{"compound": "(2×2) phase of fcc-site O on Ir(111) at 1/4 ML coverage", "system": "surface Ir atom (bonded to 9 Ir, and to S of the adsorbate; 1.0 Å below the adsorbate-free surface's top heavy atom) beside intact adsorbed SOCl2, adsorbed at a surface density of 0.98 × 10¹⁴ per cm²", "method": "PBEsol ΔSCF on r2SCAN+rVV10 geometries", "remark": "at best metastable, as a reacted form is lower", "BE(Ir 4f7/2) relative to the Fermi edge with single-line experimental calibration [eV]": 60.61, "Ir 4f7/2 binding energy shift relative to the substrate peak [eV]": -0.20}